Calculations on isolated yttrium atom on a free-standing hexagonal BN monolayer with a quadruple vacancy, formed by removing one N atom and the three atoms bonded to it (at the transition state for passing through) with r2SCAN+rVV10 yield a sheet distortion energy (E_dist) of 1.00 eV.
With r2SCAN + T-matrix and Boltzmann transport, we obtain for Ti_Al in zinc-blende aluminium arsenide (charge +1, no free-carrier scattering, 1e20 defects/cm³) (remark: this method missed its lab check on dopants that give free carriers; the defect's scattering is probably a little low) an average rate of phonon scattering by defects at 0.5 THz of 0.026 ns⁻¹, an average rate of phonon scattering by defects at 1 THz of 0.47 ns⁻¹, an average rate of phonon scattering by defects at 1.5 THz of 2.9 ns⁻¹, an average rate of phonon scattering by defects at 2 THz of 13 ns⁻¹, an average rate of phonon scattering by defects at 3 THz of 58 ns⁻¹ and an average rate of phonon scattering by defects at 4 THz of 50 ns⁻¹.